## CuCd2As2O8 [P-1]
DFT (PBEsol) results
bulk modulus: 62 GPa

## TiVMoIr [F-43m, cubic]
DFT (PBEsol) results
bulk modulus: 253 GPa

## Al2Ga3N4P [Imm2, orthorhombic]
PET-OMat-S (machine-learned potential) results
bulk modulus: 140 GPa

## Zn2Sn2AsSb3 [C2, monoclinic]
SevenNet-l3i5 (machine-learned potential) results
bulk modulus: 44 GPa

## Cu3Si2 [C2/m, monoclinic]
PET-OMAD-S (machine-learned potential) results
bulk modulus: 134 GPa

## calcium cyanamide [C2/m, monoclinic]
DFT (PBEsol) results
bulk modulus: 75 GPa

## MgSnSeO6 [P312, trigonal]
DFT (PBEsol) results
bulk modulus: 122 GPa

## WNi3Ga2 [P4/mmm, tetragonal]
DFT (PBEsol) results
bulk modulus: 209 GPa

## MgAg2SiS4 [I-4, tetragonal]
DFT (PBEsol) results
bulk modulus: 67 GPa

## Nb2VAu2 [I4/mmm]
MACE-MPA-0 (machine-learned potential) results
bulk modulus: 164 GPa

## HfWPt4 [Pmmm, orthorhombic]
DFT (r2SCAN) results
bulk modulus: 261 GPa

## RbSrAs [P4/nmm, tetragonal]
DFT (PBEsol) results
bulk modulus: 19 GPa

## BaLaAu2Zn2 [P-3m1, trigonal]
hybrid DFT (HSE06) results
bulk modulus: 50 GPa

## indium selenoiodide [C2/m, monoclinic]
rVV10 results
remark: doubtful: it relaxed to a cell whose proportions differ from the given one's by over 8%
bulk modulus: 19 GPa

## Cs2Ge2O3 [R-3m, rhombohedral]
DFT (LDA) results
bulk modulus: 34 GPa

## AlSnS2 [I4/mcm, tetragonal]
MACE-MPA-0 (machine-learned potential) results
bulk modulus: 34 GPa

## CuGa3As2Se2 [P-4m2, tetragonal]
DFT (LDA) results
bulk modulus: 76 GPa

## HgCd4Se4Te [Imm2]
DFT (PBEsol) results
bulk modulus: 49 GPa

## CsBiS2 [R3m, rhombohedral]
PET-OMat-S (machine-learned potential) results
bulk modulus: 35 GPa

## Zn2SnGeN4 [Pc, monoclinic]
PET-MAD-S 1.6 (machine-learned potential) results
bulk modulus: 161 GPa

## Ag3PSe4 [P-43m, cubic]
SevenNet-l3i5 (machine-learned potential) results
bulk modulus: 40 GPa

## Na2BaP2 [I4/mmm, tetragonal]
DFT (PBEsol) results
bulk modulus: 38 GPa

## YLi4Ag [F-43m, cubic]
PET-OMat-S (machine-learned potential) results
bulk modulus: 30 GPa

## Sr2BiI [R-3m, rhombohedral]
PET-OMAD-S (machine-learned potential) results
bulk modulus: 21 GPa

## KTlI2 [R3m, rhombohedral]
PET-OMat-S (machine-learned potential) results
bulk modulus: 12 GPa

## CsScTe2 [R-3m]
SevenNet-l3i5 (machine-learned potential) results
bulk modulus: 28 GPa

## LaAlGe2 [P-3m1]
DFT (PBEsol) results
bulk modulus: 73 GPa

## Be5Ti [P6/mmm, hexagonal]
hybrid DFT (HSE06) results
bulk modulus: 133 GPa

## ZrMo3B4 [Pmm2, orthorhombic]
DFT (PBEsol) results
bulk modulus: 277 GPa

## ZnAl4As4S [R3m]
PET-OMat-S (machine-learned potential) results
bulk modulus: 66 GPa

## CaPd2Pt2Ag [Imm2, orthorhombic]
SevenNet-0 (machine-learned potential) results
bulk modulus: 131 GPa

## KNaAg2Te2 [P-3m1, trigonal]
MACE-MPA-0 (machine-learned potential) results
bulk modulus: 26 GPa